crystal; symmetry; system; theory; result
AgInSn2Se2S4; I41/amd; -; DFT-r2SCAN; formation enthalpy -0.50 eV atom⁻¹
Y6RhSe5; C2/m; (131) surface; DFT-r2SCAN; work function φ 2.89 eV